Calculated properties

When InAlP2 (P-4m2) with S on 1.56% of the P sites (3.4×10²⁰ cm⁻³) (ordered alloy, periodic array of neutral dopants, at the undoped r2SCAN lattice, no spin-orbit coupling) is calculated with r2SCAN (remark: not checked against measurements), the Fermi level above the conduction band edge (undoped host with as many electrons in rigid bands) is 0.182 eV and the density of states at the Fermi level (undoped host with as many electrons in rigid bands) is 3.5e+21 per eV per cm³.
When the removal of one surface atom as SrF2(g) on SrO-terminated, hydroxylated and reconstructed tetragonal SrTiO3(001) surface with two-Sr-bridging OH and lattice OH, after uptake of 1.7 HF per nm² (surface area of 1.21 nm² per cell) is calculated with r²SCAN+rVV10 (remark: not checked against measurements; an upper bound), the removal energy (at the easiest site found, with any ligands taken from the surface) is 4.67 eV.
When gaseous CF3Cl (name: chlorotrifluoromethane) is calculated with binary-encounter-Bethe (BEB) theory on G0W0 levels//ωB97X-D3(BJ) (remark: this method missed its lab check), the peak total electron-impact ionization cross section is 7.83 Å².
We ran DD-PBE0 on HSE06 geometries on Ag_Mg in MgO (charge +2, spin 1/2, about D4h symmetry, nucleus: Ag with 6 O at 2.02 to 2.17 Å, part of the defect and with the most spin) (remark: transition-metal guests' couplings missed their lab check; the orbital term is left out, and may be large) and found that its axial ¹⁰⁷Ag hyperfine coupling b (A∥ = a + 2b) is -23.3 MHz.